DFT results

N substituting for O near the interface of Al2O3 on GaN(0001), 1.1 Å into the amorphous Al2O3 from interface 2, the N face, (000-1), of GaN against Al2O3, at a site bonded to 3 Al, Fermi level at the VBM of GaN, against N2 molecules and O2 molecules
functional: HSE06
remark: one site in one model; not checked against measurements
E^f (q = +1): 4.18 eV
E^f (q = 0): 4.80 eV
E^f (q = -1): 6.72 eV

CH2 on Ir(111) in the presence of preadsorbed acac (3.1 ligands/nm²), 1.61 nm² cell, acac: acetylacetonate
functional: RPBE//rev-vdW-DF2
remark: the same calculation in rev-vdW-DF2 missed its lab check on clean surfaces; the layer rearranges into a lower form than its reference; the layer has a lower arrangement that the search missed; the search may have missed a lower arrangement of the layer
ΔE_form (ref. CH4(g) and H2(g)): 1.74 eV

a Si vacancy near the interface of HfO2/SiO2 on Si(001), 4.4 Å into the Si from interface 1, the upper (001) face of Si against SiO2, at a site bonded to 4 Si, Fermi level at the VBM of Si, against Si
functional: r2SCAN
remark: one site in one model; a nearby site is lower; a lower state of another sort isn't counted; not checked against measurements
E^f (q = +1): 3.92 eV
E^f (q = -1): 4.31 eV

SiHI2 adsorbed on Si-terminated tetragonal WSi2(112) precovered with 14.5 Si per nm², 1.24 nm² cell
functional: rev-vdW-DF2
remark: this method missed its lab check on clean surfaces; an adsorbed state may be short-lived; the search may have missed a lower arrangement of the layer
formation energy referenced to gas-phase HI, SiH4 and H2: -2.72 eV
ΔΔE_ads vs. clean surface (positive = weaker binding): -0.02 eV

C2H5 adsorbed on Mo(110) precovered with 10.7 CO per nm², 1.12 nm² cell
functional: r2SCAN+rVV10//rev-vdW-DF2
remark: the same calculation in rev-vdW-DF2 missed its lab check on clean surfaces
ΔE_form (ref. CH4(g) and H2(g)): 1.22 eV
ΔΔE_ads vs. clean surface (positive = weaker binding): 0.85 eV

F on O's site in amorphous In-Ga-Zn oxide (In:Ga:Zn = 1:3:2), at an O site originally bonded to Ga at 1.86 Å, Ga at 1.89 Å, In at 2.19 Å, Fermi level at the conduction band minimum, against ½F2 and ½O2
functional: DD-PBE0
remark: a learned potential made the glass; not checked against measurements; one site in one model
defect formation energy E^f[X^q] for q = +1: 0.22 eV

Ga vacancy near the interface of an Al2O3 layer on an In0.5Ga0.5As(110) substrate, 1.0 Å into the In0.5Ga0.5As from interface 1, the upper (110) face of In0.5Ga0.5As against Al2O3, at a site bonded to 3 As + 1 O, Fermi level at the VBM of In0.5Ga0.5As, against α-Ga
functional: HISS
remark: one site in one model; the defect moves or rebonds away from this site; includes a wider rearrangement of the stack; not converged with the cell's size; a hybrid's energy for a metal is a doubtful reference; not checked against measurements
E^f (q = +2): 2.07 eV
E^f (q = +1): 2.00 eV

O interstitial near the amorphous ZrO2/amorphous Al2O3 interface, 0.2 Å into the amorphous Al2O3 from interface 2, bonded to 1 Al + 1 O + 2 Zr at charge 0, bonded to 2 Al + 1 Zr at charge -2, Fermi level at the VBM of amorphous ZrO2, against O2 molecules
functional: r2SCAN
remark: one site in one model; the defect moves or rebonds away from this site; not converged with the cell's size; its depth differs with its charge; not checked against measurements
E^f (q = -2): 3.10 eV

interstitial fluorine in amorphous gallium zinc oxide (Ga:Zn = 5:1), site where it relaxes to a fluoride ion in charge state -1, F coordinated to two Ga atoms at 1.96 and 2.03 Å, EF at the CBM, relative to ½F2
functional: HSE06
remark: a learned potential made the glass; not checked against measurements; one site in one model; includes a lasting rearrangement of the glass
defect formation energy E^f[X^q] for q = -1: -3.42 eV

Hf_In defect near the interface between amorphous HfO2 and the amorphous In2O3 beneath it, 4.1 Å into the amorphous In2O3 from interface 1, at a site bonded to 6 O, Fermi level at the VBM of amorphous In2O3, against hcp Hf and tetragonal In
functional: HSE06
remark: one site in one model; a hybrid's energy for a metal is a doubtful reference; not checked against measurements
E^f (q = +1): -8.09 eV

Zr(CH3CH(CH2)CH3)F3 adsorbed on Al-terminated D023-ZrAl3(110)
functional: optB88-vdW//rev-vdW-DF2
remark: the same calculation in rev-vdW-DF2 missed its lab check
formation energy relative to Zr(s), CH4(g), HF(g) and H2(g): -4.82 eV

Mo(NH3)P(PF3)2 adsorbed on Mo/N-terminated β-Mo2N(001)
functional: rev-vdW-DF2
remark: this method missed its lab check
ΔEf (vs. Mo(s), HF(g), PH3(g), NH3(g), H2(g)): -8.14 eV

interstitial O near the interface of SiO2 on the polar faces of Al0.25Ga0.75N, 0.5 Å into the amorphous SiO2 from interface 2, the N face, (000-1), of Al0.25Ga0.75N against SiO2, bonded to 2 Si at charge 0, bonded to 1 Ga + 1 Si at charge -2, Fermi level at the VBM of Al0.25Ga0.75N, against O2 molecules
functional: HSE06
remark: one site in one model; the defect moves or rebonds away from this site; not checked against measurements
E^f (q = 0): -0.55 eV

Al(iPr-amd)(C2H5)/Ni2Al3(10-11) (Al-terminated), iPr-amd: N,N'-diisopropylacetamidinate
functional: rev-vdW-DF2
remark: this method missed its lab check
formation energy relative to Al(s), CH4(g), NH3(g) and H2(g): 4.98 eV

oxygen vacancy near the interface of (0001)-oriented GaN with Al2SiO5, 3.7 Å into the amorphous Al2SiO5 from interface 2, the N face, (000-1), of GaN against Al2SiO5, at a site bonded to 1 Al + 1 Si, Fermi level at the VBM of GaN, against O2 molecules
functional: HISS
remark: one site in one model; not checked against measurements
E^f (q = +1): 2.04 eV

atomic Mo adsorbed on Si-terminated Mo3Si(110) precovered with 5.9 O per nm², 1.35 nm² cell
functional: rev-vdW-DF2
remark: this method missed its lab check on clean surfaces; the layer rearranges into a higher form than its reference, and a lower one may exist
formation energy referenced to solid Mo: 0.87 eV
ΔΔE_ads vs. clean surface (positive = weaker binding): -0.32 eV

P_Si near the SiO2/Si3N4 interface, 0.9 Å into the amorphous SiO2 from interface 2, at a site bonded to 1 N + 3 O, Fermi level at the VBM of amorphous Si3N4, against black P and Si
functional: r2SCAN
remark: one site in one model; not checked against measurements
E^f (q = +1): 1.91 eV
E^f (q = 0): 3.73 eV
E^f (q = -1): 5.42 eV

H adatom on C-precovered, Al-terminated Al3Ta(110) (10.0 C/nm²), surface cell area 1.4 nm²
functional: RPBE//rev-vdW-DF2
remark: the same calculation in rev-vdW-DF2 missed its lab check on clean surfaces; the surface itself rearranges; the layer rearranges into a lower form than its reference; may include a further rebuilding of the surface
E_form (ref. H2(g)): -0.28 eV
ΔΔE_ads vs. clean surface (positive = weaker binding): -0.42 eV

SiCl2OH adspecies on the Si termination of Mo5Si3(110)
functional: r2SCAN+rVV10//rev-vdW-DF2
remark: the same calculation in rev-vdW-DF2 missed its lab check
formation energy relative to H2O(g), SiH4(g), HCl(g) and H2(g): -3.96 eV

missing O atom near the interface of SiO2 on a relaxed Si0.25Ge0.75(001) substrate, 1.5 Å deep in amorphous SiO2 from interface 1, site coordinated to 2 Si, EF = 0 measured from the Si0.25Ge0.75 VBM, molecular O2 reference
functional: HISS
remark: one site in one model; not checked against measurements
E^f (q = +1): 6.75 eV
E^f (q = 0): 4.93 eV

SiH3SiH2SiH2 on the Si-terminated (112) surface of tetragonal MoSi2 bearing 1.8 C6H6 species per nm², surface cell area 1.65 nm²
functional: r2SCAN+rVV10//rev-vdW-DF2
remark: the same calculation in rev-vdW-DF2 missed its lab check on clean surfaces; an adsorbed state may be short-lived
ΔE_form (ref. SiH4(g) and H2(g)): -0.78 eV

nitrogen vacancy near the interface of (0001)-oriented GaN with HfO2, 0.9 Å into the GaN from interface 2, the N face, (000-1), of GaN against HfO2, at a site bonded to 3 Ga + 1 Hf, Fermi level at the VBM of GaN, against N2 molecules
functional: HSE06
remark: one site in one model; not checked against measurements
E^f (q = +1): 0.69 eV
E^f (q = 0): 3.56 eV
E^f (q = -1): 6.21 eV
E^f (q = -2): 9.97 eV
E^f (q = -3): 13.35 eV

interstitial Ga near the interface of a-SiO2 on a-InGaZnO4 (interface model 2), 2.3 Å into the amorphous SiO2 from interface 2, bonded to 4 O at charge +3, bonded to 1 O at charge +1, Fermi level at the VBM of amorphous InGaZnO4, against α-Ga
functional: HISS
remark: one site in one model; its depth differs with its charge; a hybrid's energy for a metal is a doubtful reference; not checked against measurements
E^f (q = +2): -4.82 eV

Hf(CH3)Cp2 adsorbed on Hf/N-terminated HfN(100)
functional: RPBE//rev-vdW-DF2
remark: the same calculation in rev-vdW-DF2 missed its lab check
ΔEf (vs. Hf(s), CH4(g), H2(g)): 12.77 eV